interstitial H near the interface of amorphous La2O3 on amorphous SiO2, 5.5 Å into the amorphous La2O3 from interface 1, bonded to 1 La + 1 O at charge +2, bonded to 4 La at charge -1 / HISS (remark: one site in one model; a metastable level in HSE06; the H stays a proton, with its electrons on the stack's own atoms; not converged with the cell's size; its depth differs with its charge; the same calculation in HSE06 missed its lab check) / transition level above valence band of amorphous La2O3 (0/-1) 2.63 eV